Crystal & Symmetry & Case & Theory & Remark & Result \\
\hline
diamond cubic Si & Fd-3m & interstitial Ti, net spin 2 μB at charge +2 and 3 μB at charge +1 & DD-r²SCAN & this level is far from its measurements; such values missed their lab check & E$_{em}$ for electron capture at q = +2 (vertical, if radiative) 1.02 eV; vertical defect-to-conduction-band transition energy, initial charge +1 1.14 eV; vertical hole photoionization energy of the defect in charge state +2 0.12 eV \\
amorphous In-Zn oxide (In:Zn = 1:3) & - & O atom (bonded to 1 In and 3 Zn; 3.29 Å from the defect) at an O vacancy (charge +2; the missing O was bonded to 2 In and 2 Zn; nearest metals In at 2.2 Å, Zn at 2.5 Å, Zn at 2.5 Å, In at 2.7 Å and In at 3.2 Å) & r²SCAN & not checked against measurements; a learned potential made the glass; without the cell's charged background, about 0.2 eV higher per unit of positive charge; with the core hole its sign may differ & initial-state O 1s core-level binding energy shift relative to the O average in the defect-free film -0.10 eV; initial-state oxygen 1s core-electron binding energy minus that of the same atom without the defect -0.05 eV \\